Relaxed structures from a DFT study of the aqueous cleavage of the Al-O bond of Al(OH)2(H2O)-OAl(OH)2(H2O) (a cluster model of Al2O3) by HO2⁻ (keeping its O-O bond); 3 further explicit waters

They can include metastable forms and fragments. Learned potentials proposed many of the starting structures.

An intermediate (2 Al, 15 H and 12 O atoms, charge -1, singlet), relaxed in B3LYP-D4 in a continuum of water:
29
pbc="F F F"
O -3.206 -1.131 0.714
Al -1.505 -1.114 0.265
O -0.452 -1.112 1.716
O -1.18 -2.575 -0.709
O -1.027 0.237 -0.723
Al 0.251 0.45 -1.853
O -0.271 0.357 -3.512
O 1.28 1.803 -1.413
O 2.346 1.537 1.096
O 1.45 -1.001 -1.578
O 1.023 -2.299 -2.041
O 2.064 -1.149 0.805
O -1.653 2.521 0.514
O -0.031 1.483 2.541
H -3.504 -0.463 1.346
H -0.681 -1.72 2.433
H 2.31 -0.198 0.972
H -1.241 -3.434 -0.269
H 0.379 0.523 -4.208
H 1.914 2.127 -2.066
H 2.004 1.697 0.18
H -0.634 1.957 1.924
H 0.159 -2.466 -1.517
H 1.158 -1.223 1.223
H 1.765 -1.121 -0.541
H -1.464 1.677 0.009
H -2.602 2.496 0.704
H -0.189 0.531 2.321
H 1.54 1.609 1.664

The products' complex (2 Al, 15 H and 12 O atoms, charge -1, singlet), relaxed in B3LYP-D4 in a continuum of water:
29
pbc="F F F"
O 3.188 -1.072 2.748
Al 1.753 -0.82 1.763
O 1.104 0.781 2.203
O 2.138 -0.812 0.041
O 0.435 -1.966 2.092
Al -1.944 1.063 -0.065
O -2.08 1.424 -1.775
O -0.307 1.738 0.355
O -3.159 1.839 0.909
O -1.951 -1.002 1.544
O -1.913 -0.72 0.109
O -0.08 0.352 -3.207
O 0.018 -1.881 -1.49
O 1.644 1.461 -1.339
H 3.69 -1.885 2.601
H 0.804 0.923 3.111
H -0.187 0.464 -4.163
H -3.371 1.454 1.77
H -2.949 1.334 -2.189
H 0.405 1.724 -0.371
H -1.035 -1.385 1.718
H 0.544 -2.878 1.787
H 1.944 0.649 -0.843
H -0.878 0.77 -2.78
H 1.465 -1.269 -0.509
H 0.014 -1.212 -2.208
H 0.202 1.372 1.187
H 1.18 1.104 -2.13
H -0.673 -1.551 -0.868
